Q: What does r2SCAN with HSE06 band edges give for As on Ga's site in zinc-blende GaP (space group F-43m) (remark: such peaks were too low in GaN)?
A: The vertical emission energy for radiative electron capture by the +1 state is 0.91 eV.

Task: estimate the ωB97M-V/SMD//B3LYP-D4 result for the second intermediate in the aqueous cleavage of the Si-O bond of Si(OH)3-OH by H2SO4 (3 further explicit waters, etchant at 1 mol/L, its parts already together, associative path; at this point: adduct).
Answer: Si(central)–O(leaving) Wiberg index 0.37, central Si atomic charge (IAO) 1.88 e and IAO charge on the leaving O -0.68 e

Task: estimate the ωB97M-V/SMD//B3LYP-D4 with no outer waters and a literature proton hydration energy result for the aqueous equilibrium [Mn(HO2)(H2O)5]⁺ ⇌ [Mn(HO2)(OH)(H2O)4] + H⁺ (ligand, in any protonation state: peroxide) (remark: this method missed its lab check; the method's mean absolute error on like measurements is 4.1 log units).
Answer: negative base-10 logarithm of the acid dissociation constant at 25 °C 11.7 and standard-state reaction Gibbs free energy (25 °C) 66.6 kJ mol⁻¹

Task: estimate the r2SCAN meta-GGA result for Pt2In3 (space group P-3m1) (r²SCAN geometry).
Answer: mean Fermi velocity vF 11.0 ×10⁵ m/s

Q: What does rev-vdW-DF2 give for an ordered monolayer of the silanetriol C12H25F3O3Si (O-H* + R-Si(OH)3 → O-Si(OH)2R* + H2O, R = 12,12,12-trifluorododecyl) on hydroxylated α-Al2O3(0001) (15.3 bridging OH/nm²) (3.41 molecules/nm², 2 per cell) (remark: not checked against measurements; the silanes aren't cross-linked)?
A: The grafting energy per molecule from the vapour onto the ungrafted surface (favourable when negative) is -1.40 eV and the reaction energy per unit area relative to the uncoated surface and gas-phase molecules (negative = favorable) is -4.8 eV/nm².

Task: estimate the HSE06 ΔSCF on r2SCAN+rVV10 geometries result for a C atom (in C12H14Hf; bonded to 3 H and C; 2.4 Å above the adsorbate-free surface's top heavy atom) of the adsorbed product of the step O-H* + O-Hf(MeCp)2(OMe)* → (O)2Hf(MeCp)2* + MeOH (earlier: Hf(MeCp)2Me(OMe) binds at O-H and loses Me as CH4) on hydroxylated m-HfO2(-111) slab with 2.3 singly coordinated and 2.3 bridge-bonded OH groups per nm² of surface (adsorbed at a surface density of 0.76 × 10¹⁴ per cm²) (remark: not checked against measurements; the product may have lower forms).
Answer: core-level C 1s binding-energy shift (relative to C bonded to 3 H and C in gaseous Hf(MeCp)2Me(OMe)) -0.25 eV

Task: estimate the PBEsol on r2SCAN+rVV10 geometries result for a (110) superlattice of perovskite SrTiO3 and CaTiO3 (1 and 1 cation planes in turn, stress-free, space group P42mc, pseudocubic axes a ≤ b) (remark: not checked against measurements).
Answer: mean Sr Born charge Z* parallel to a 2.50 e, mean Born effective charge Z*bb of Sr 2.50 e, mean cc component of the Born effective charge tensor of Sr 2.57 e, mean Ca Born charge Z* parallel to a 2.51 e, mean Born effective charge Z*bb of Ca 2.51 e and mean cc component of the Born effective charge tensor of Ca 2.57 e

Q: What does ωB97M-V/C-PCM//B3LYP-D4 with no outer waters give for the aqueous equilibrium [In(H2O)6]³⁺ + CH2N5⁻ ⇌ [In(CH3N5)(OH)(H2O)4]²⁺ + H2O (ligand, in any protonation state: 5-aminotetrazolate) (remark: the same calculation in ωB97M-V/SMD missed its lab check)?
A: The log K for binding at 25 °C is 21.5.

Task: estimate the r2SCAN-D4//ωB97X-D3(BJ) result for the gas-phase ion-pair formation e⁻ + nPrCOOH → CH3CH2CH2CO⁺ + OH⁻ + e⁻ (parent molecule: butyric acid) (remark: not checked against measurements).
Answer: thermodynamic threshold energy at 0 K 9.63 eV

Task: estimate the scalar-relativistic r2SCAN result for a free pair of neutral argon and niobium atoms (lowest-energy electronic state found).
Answer: energy spacing of the two most stable electronic configurations identified at an interatomic distance of 2.2 Å 0.90 eV, energy spacing of the two most stable electronic configurations identified at an interatomic distance of 2.4 Å 0.70 eV, energy spacing of the two most stable electronic configurations identified at an interatomic distance of 2.6 Å 0.49 eV and energy spacing of the two most stable electronic configurations identified at an interatomic distance of 2.8 Å 0.33 eV

Q: What does ωB97M-V//r2SCAN+rVV10 give for the reaction N-H* + MoO2Cl2 → N-MoO2Cl* + HCl at a full inhibitor layer of benzotriazole (bound by benzotriazole + NH2* → C6H4N3* + NH3; 3.4 per nm²) on amorphous Si3N4 with 4.3 NH2 and 4.3 NH per nm² (1.16 nm² cell) (remark: not checked against measurements; a higher saddle may lie on the way; an unconfirmed saddle; its edge-sharing tetrahedra may be unusually reactive; one patch of a glass that a learned potential made; the slab has a lower form)?
A: The transition-state energy referenced to the reactants at infinite separation is 1.08 eV and the activation energy from the adsorbed state is 1.96 eV.

Task: estimate the rev-vdW-DF2//r2SCAN+rVV10 result for Mo(CO)6 adsorbed on a full inhibitor layer of trimethoxy(phenyl)silane (bound by SiPh(OMe)3 → SiC9H13O3* + ½ H2; 1.3 per nm²), less one molecule per cell, on bare Mo(110) surface (1.54 nm² periodic slab model) (remark: not checked against measurements; the adsorbed molecule has taken so much charge that it has all but reacted).
Answer: non-dissociative adsorption energy (negative if bound) -4.83 eV